When ordered In0.5Sc0.5BN2 [I-42m, tetragonal] is calculated with PBEsol, the total (electronic + ionic) dielectric constant is 16.2.

We ran PBEsol on ordered In0.4Al0.6P0.2As0.8 [Imm2, orthorhombic] (under biaxial strain of +1% in the (001) plane) (remark: doubtful) and found that its total (electronic + ionic) dielectric constant is 13.6.